Compound	System	Functional	Remark	Vertical ionization energy [eV]	Adiabatic ionization energy [eV]	Adiabatic electron affinity (the anion is in loosely held pieces) [eV]	Anion vertical detachment energy (the anion is in loosely held pieces) [eV]
gaseous SH(NEtMe)	name: (ethylmethylamido)hydridosulfur	B2GP-PLYP-D3(BJ)//ωB97X-D3(BJ)	not checked against measurements	8.99	7.60	0.13	2.56